Calculated properties

When a Si atom (in H2IO3Si; bonded to H, O and I, and to O of the surface) of the adsorbed product of the step O-SiH2I* + O3 → O-SiHI(OOOH)* (earlier: SiH2I2 binds at O-H and loses I as HI) on α-cristobalite SiO2(101) surface with 4.9 single silanol groups per nm² (surface coverage 0.61 nm⁻²) is calculated with HSE06 ΔSCF on r²SCAN+rVV10 geometries (remark: not checked against measurements; the product may have lower forms), the core-level Si 2p3/2 binding-energy shift (relative to Si bonded to 2 H and 2 I in gaseous SiH2I2) is 0.43 eV.
When a Si atom (in SiH3; bonded to 3 H, and to N of the surface) of reacted SiH4 (split into SiH3 (on N) and H (on Ga)) on GaN(10-10) (clean surface) (surface coverage 1.01 nm⁻²) is calculated with r²SCAN ΔSCF on r²SCAN+rVV10 geometries (remark: not checked against measurements; other products may be lower), the core-level Si 2p3/2 binding-energy shift (relative to Si bonded to 4 H in gaseous SiH4) is -0.93 eV, the initial-state part of the Si 2p3/2 shift (relative to Si bonded to 4 H in gaseous SiH4) is 1.18 eV and the final-state (screening) part of the Si 2p3/2 shift (relative to Si bonded to 4 H in gaseous SiH4) is -2.11 eV.
When a Si atom (in C2H10N3Si; bonded to H and 2 N, and to N of the surface) of the adsorbed product of the step N-SiH(NMe2)2* + N2H4 → N-SiH(NMe2)(NHNH2)* + HNMe2 (earlier: SiH(NMe2)3 binds at N-H and loses NMe2 as HNMe2) on NH2- and NH-covered beta-phase Si3N4(0001) (6.0 and 6.0 per nm², respectively) (surface coverage 0.67 nm⁻²) is calculated with PBEsol ΔSCF on r²SCAN+rVV10 geometries (remark: not checked against measurements; the product may have lower forms), the core-level Si 2p3/2 binding-energy shift (relative to Si bonded to H and 3 N in gaseous SiH(NMe2)3) is -1.05 eV.
We ran r²SCAN ΔSCF on r²SCAN+rVV10 geometries on a Si atom (in Cl5Si2; bonded to 2 Cl and Si, and to As of the surface) of reacted Si2Cl6 (split into Cl5Si2 (on As) and Cl (on Ga)) on bare GaAs(110) (coverage 0.74 per nm²) (remark: not checked against measurements; other products may be lower) and found that its core-level Si 2p3/2 binding-energy shift (relative to Si bonded to 3 Cl and Si in gaseous Si2Cl6) is -2.17 eV, its initial-state part of the Si 2p3/2 shift (relative to Si bonded to 3 Cl and Si in gaseous Si2Cl6) is -0.21 eV and its final-state (screening) part of the Si 2p3/2 shift (relative to Si bonded to 3 Cl and Si in gaseous Si2Cl6) is -1.96 eV.